DFT results

AgAs₂Ga₂InS₂ [Pmc2₁] by HSE -> energy of formation -0.5 eV/atom
AgMg₆Zn₃ [P6₃mc] by r²SCAN -> energy of formation -0.1 eV/atom
Zn3(PO4)2 [R-3m] by GGA-PBEsol -> energy of formation -1.9 eV/atom; vs measured: Zn3(PO4)2 (phase not stated): formation enthalpy = -2899.5 kJ/mol (298 K)
Cr₂FO₃ [Amm2] by r²SCAN -> energy of formation -2.5 eV/atom
Be₂N₃V [P1] by r²SCAN -> energy of formation -1.1 eV/atom
Cu₂GeTe₄Zn [Pc] by HSE -> energy of formation -0.3 eV/atom
Ag₆Ge₂PdRhRu₄SiZn₃ [P4mm] by r²SCAN -> energy of formation -0.2 eV/atom
LiCu2Mn6Te9 [Pmmn] by r²SCAN -> energy of formation -0.5 eV/atom